First-principles data

crystal, case, method, remark, result
adlayer of iPr-dad on Al/Co-terminated CoAl(110), "1.6 nm² cell, iPr-dad: 1,4-diisopropyl-1,4-diazabutadiene", rev-vdW-DF2, not checked against measurements, mean adsorption energy per adsorbate (negative if bound) (0.6 per nm²) -3.12 eV; mean adsorption energy per adsorbate (negative if bound) (1.3 per nm²) -3.16 eV; mean adsorption energy per adsorbate (negative if bound) (1.9 per nm²) -2.75 eV
an adlayer of iPr-dad on Co/Si-terminated CoSi(100), "1.56 nm² cell, iPr-dad: 1,4-diisopropyl-1,4-diazabutadiene", rev-vdW-DF2, not checked against measurements, mean adsorption energy per adsorbate (negative if bound) (0.6 per nm²) -2.80 eV; mean adsorption energy per adsorbate (negative if bound) (1.3 per nm²) -2.77 eV; mean adsorption energy per adsorbate (negative if bound) (1.9 per nm²) -2.32 eV; mean adsorption energy per adsorbate (negative if bound) (2.6 per nm²) -1.63 eV
CO overlayer on Pt(111), surface cell area 1.29 nm², optB88-vdW//rev-vdW-DF2, -, mean adsorption energy per adsorbate (negative if bound) (13.2 per nm²) -1.20 eV; mean adsorption energy per adsorbate (negative if bound) (14.8 per nm²) -1.05 eV
adlayer of tmeda on Co/Si-terminated CoSi2(110), "1.21 nm² cell, tmeda: tetramethylethylenediamine", optB88-vdW//rev-vdW-DF2, not checked against measurements, mean adsorption energy per adsorbate (negative if bound) (0.8 per nm²) -1.61 eV; mean adsorption energy per adsorbate (negative if bound) (1.6 per nm²) -1.45 eV; mean adsorption energy per adsorbate (negative if bound) (2.5 per nm²) -1.22 eV
AlCl overlayer on Mo(110), surface cell area 1.12 nm², rev-vdW-DF2, not checked against measurements, mean adsorption energy per adsorbate (negative if bound) (13.4 per nm²) -2.20 eV
CH3 overlayer on Rh(111), surface cell area 1.01 nm², rev-vdW-DF2, "at best metastable in rev-vdW-DF2; a forced packing, past saturation", mean adsorption energy per adsorbate (negative if bound) (12.9 per nm²) -1.09 eV
CO overlayer on Co(0001), surface cell area 0.85 nm², RPBE//rev-vdW-DF2, not checked against measurements, mean adsorption energy per adsorbate (negative if bound) (1.2 per nm²) -1.23 eV; mean adsorption energy per adsorbate (negative if bound) (4.7 per nm²) -1.22 eV; mean adsorption energy per adsorbate (negative if bound) (7.1 per nm²) -1.20 eV; mean adsorption energy per adsorbate (negative if bound) (9.4 per nm²) -1.18 eV; mean adsorption energy per adsorbate (negative if bound) (10.6 per nm²) -1.03 eV; mean adsorption energy per adsorbate (negative if bound) (11.8 per nm²) -0.94 eV
an adlayer of NH3 on Al/Ir-terminated IrAl(110), 1.02 nm² cell, r2SCAN+rVV10//rev-vdW-DF2, not checked against measurements; at best metastable in rev-vdW-DF2, mean adsorption energy per adsorbate (negative if bound) (7.8 per nm²) -0.39 eV